compound  case  functional  remark  defect-induced shift in the Si 2p binding energy of the same atom [eV]
SiO₂-on-Si(001) system compressed by 1.5% along both in-plane axes  Si atom (bonded to 3 Si at 2.34 to 2.40 Å; 3.5 Å from the defect's centre; 7.6 Å into the Si from the interface) at a Si vacancy (charge -1; spin moment 1 μB; 7.7 Å into the Si from the interface) in a stack  HSE06 ΔSCF  atoms' shifts narrowly missed their lab check; one small model of the interface; the mean of any spin-split line; the frozen core made Si's shifts 12% too large in test molecules; not converged with the cell's size  -0.74